Computed values

dielectric-dependent range-separated hybrid r2SCAN predicts that the N_Se defect in freestanding single-layer 2H-WSe2 at +2% biaxial strain (remark: such values missed their lab check) has an E(1+/0) - E_VBM of 0.23 eV, an E_CBM - E(1+/0) of 2.06 eV, an ε(+1/0) vs. vacuum of -5.62 eV, an E(0/1−) - E_VBM of 1.17 eV, an E_CBM - E(0/1−) of 1.11 eV and an ε(0/-1) vs. vacuum of -4.67 eV.
r2SCAN + T-matrix and Boltzmann transport gives an As-on-B substitution in c-boron phosphide (neutral charge state) (remark: this method missed its lab check; rough, as it's largely extrapolated to long waves; rough, as its electronic state depends on the k-points) a phonon thermal conductivity at 300 K and a defect density of 1 × 10²¹ cm⁻³ of 40.6 W/mK.
DFT-r2SCAN gives an In atom (neighbours O at 2.03, 2.13, 2.22 and 2.24 Å; H at 1.85 Å; nearest metal Ga at 2.85 Å; 1.85 Å from the defect) at an O vacancy holding one H (charge -1; as H on metal; the missing O was bonded to 1 In, 1 Ga and 2 Zn; nearest metals Zn at 2.0 Å, In at 2.1 Å, Zn at 2.3 Å, Ga at 2.4 Å and Zn at 2.9 Å) in In-Ga-Zn oxide (amorphous, 5:1:6 metal atomic ratio) (remark: not checked against measurements; a learned potential made the glass; it may ionize in a larger cell; metals trap two of the electrons, and in HSE06 such forms are almost never as stable as charge +1; without the cell's charged background, about 0.2 eV higher per unit of positive charge; with the core hole its sign may differ) an initial-state In 1s binding energy relative to the average for indium in the defect-free film of 0.11 eV and an initial-state In 1s core-level binding energy shift relative to the same atom in the defect-free structure of 0.46 eV.
DFT-HSE06 predicts that F_O in the TiN(001)/a-HfO2/TiN(001) stack with 5.2 excess O per nm² (in a-HfO2, 5.2 Å from the outermost atomic plane of the electrode at interface 1, coordinated by 3 Hf, 8.6×10¹³ cm⁻²) (remark: one site in one model) has a charge state at the electrode Fermi level of 1 e, a Bader charge transfer from defect to electrode, in electrons gained by the electrode of 0.47, a closest-neighbor bond length of the F atom, to Hf of 2.14 angstrom and a Bader charge on F of -0.82 e.
scalar-relativistic r2SCAN gives an isolated pair of neutral Si and Nb atoms (lowest electronic state found) a highest occupied molecular orbital (HOMO) energy at r = 1.1 Å of -3.72 eV, a highest occupied molecular orbital (HOMO) energy at r = 1.2 Å of -3.91 eV, a highest occupied molecular orbital (HOMO) energy at r = 1.3 Å of -3.72 eV, a highest occupied molecular orbital (HOMO) energy at r = 1.4 Å of -3.32 eV, a highest occupied molecular orbital (HOMO) energy at r = 1.5 Å of -3.64 eV and a highest occupied molecular orbital (HOMO) energy at r = 1.6 Å of -4.06 eV.
r2SCAN+rVV10 predicts that an isolated slab with 8 metal-atom layers built from bulk non-polar Pbcn ZrO2 in the (101) orientation (orientation given for a 5.0 × 5.6 × 5.2 Å bulk cell, each surface carrying 3 adsorbed H2O per 41 Å²) (remark: not checked against measurements; the Pbcn crystal isn't quite a minimum) has an average metal–oxygen bond distance for surface O bonded to 3 cations of 2.11 angstrom, a ⟨q_Bader⟩ of surface O_3c of -1.31 e, an avg. M–OH bond length (surface OH, bound to 1 cation) of 2.09 angstrom, an average Bader charge per surface OH with 1 cation neighbor of -0.70 e, a mean surface M–(μ_2-OH) distance of 2.21 angstrom and a mean Bader charge of surface μ_2-OH of -0.71 e.
LAK gives Nb6Zn7 (space group R-3m) (r2SCAN structure) a Sharvin conductance per unit area through the (0001) plane of 0.265 ×10¹⁵ S/m², a Sharvin conductance per unit area through the (10-10) plane of 0.203 ×10¹⁵ S/m², a Sharvin conductance per unit area through the (11-20) plane of 0.201 ×10¹⁵ S/m² and a Sharvin conductance per unit area through the (10-11) plane of 0.207 ×10¹⁵ S/m².
PBE0-D3(BJ)//ωB97X-D3(BJ) gives the appearance of Cl⁺ from gaseous TaCl4 under electron impact (co-products: TaCl3 + 2 e⁻) (remark: not checked against measurements; a ground state's spin is unsure) an E_th (thermochemical, 0 K) of 17.38 eV.
LAK on r2SCAN geometries gives an In atom (neighbours O at 2.06, 2.08 and 2.23 Å; nearest metal In at 3.13 Å; 1.88 Å from the defect) with the most spin in its sphere at an O vacancy (charge +1; the missing O was bonded to 3 In; nearest metals In at 1.9 Å, In at 2.1 Å, In at 2.7 Å, Zn at 3.0 Å and Zn at 3.3 Å) in a-InZnO (In:Zn = 1:1) (remark: a learned potential made the glass; this form is never the stable one in HSE06) a N_s↑ − N_s↓ in the atom's PAW sphere of 0.072 electrons, a p-projected spin density integrated over the atomic PAW sphere of 0.079 electrons and a spin-up minus spin-down d occupation in the atom's PAW sphere of 0.002 electrons.
ωB97M-V//ωB97X-D3(BJ) gives the gas-phase dissociation C3F8⁻ (much stretched) → C2F5⁻ + CF3 (parent molecule: octafluoropropane) (remark: not checked against measurements; the ion is at best metastable) a ΔE_diss(0 K) of 1.95 eV.
r2SCAN with semicore states gives a Zn atom (bonded to 4 O at 1.92 to 2.18 Å) in In-Ga-Zn oxide (amorphous, 5:1:3 metal atomic ratio) (quenched structure 2, no defects) (remark: such values missed their lab check; a learned potential made the glass) a ⁶⁷Zn NQCC (C_Q) of 34.4 MHz.
PBEsol ΔSCF on HSE06 geometries gives a Ga atom (bonded to 3 N at 1.96 to 2.00 Å; 1.9 Å from the defect's centre; 1.6 Å into the GaN from the interface at the N face (000-1) of GaN) at an N vacancy (charge 0; spin moment 1 μB; 0.9 Å into the GaN from the interface at the N face (000-1) of GaN) in a stack of pseudomorphic Al0.25Ga0.75N on GaN(0001) (remark: atoms' shifts narrowly missed their lab check; one small model of the interface; the alloy is an ordered stand-in; the mean of any spin-split line) a ΔBE (Ga 2p, same atom, with defect minus without) of -0.24 eV.
r2SCAN+rVV10 gives polar orthorhombic HfO2 (space group 29) with a cation-site Si fraction of 6.25% ((111) film, 0% biaxial strain, Hf30Si2O64 SQS cell, single domain, axis 1 = long axis, axis 3 ∥ P (fluorite reference)) (remark: not checked against measurements) an elastic constant C11 of 302 GPa, an elastic constant C22 of 393 GPa, an elastic constant C33 of 387 GPa, an elastic constant C23 of 138 GPa, an elastic constant C13 of 84 GPa and an elastic constant C12 of 126 GPa.
rev-vdW-DF2 gives the reaction CN* → C* + N* on Si-terminated PtSi(011) (axes b < a < c) (remark: this method missed its lab check; the surface itself rearranges; a much lower path may exist) an E_a from the adsorbed reactant of 3.73 eV.
one-shot HSE06 on r2SCAN+rVV10 orbitals and geometries gives a substrate-free ZrO2 film 6 cation layers thick, cut parallel to the (-111) plane of the monoclinic P21/c crystal (bare, doped with 1 Al for Zr and 1 interstitial H per 44 Å² cell, dopants in the second cation layer) (remark: not checked against measurements) an Al doping energy ΔE with uptake of corundum Al2O3 and H2O and release of m-ZrO2 of 0.992 eV per Al.
PBE0-D3(BJ)//ωB97X-D3(BJ) predicts that the gas-phase protolysis SiH4 + HI → SiH3I + H2 (remark: the same calculation in ωB97M-V missed its lab check on activation energies) has a 298 K activation enthalpy for the singlet channel measured from the separated-reactant asymptote of 137.4 kJ mol⁻¹.